When a (1 1 0)-oriented surface of NbP (niobium phosphide) [I4_1md] (t_film = 7.0 Å) is calculated with LDA (remark: doubtful: it includes the strain energy of another functional's geometry), the E_surf is 2.60 J/m². We ran PBE on a neutral Ga vacancy (site 3 of 3) in ordered In0.2Ga0.6Al0.2As [Cm] (30-atom host supercell) and found that its maximum local spin moment is 0.115 Bohr magnetons. When neutral interstitial N in 2H-aluminum nitride (nitrogen-rich, 48 atoms/cell) is calculated with MACE-MPA-0 (machine-learned potential), the E_f is 3.80 eV. We ran r2SCAN on FeTeSe [Pmn2_1] and found that its mh* (harmonic average over directions) is 0.537 mₑ and its ΔE_mix vs. Pnnm FeTe2 and Pnnm FeSe2 is 24.83 meV atom⁻¹.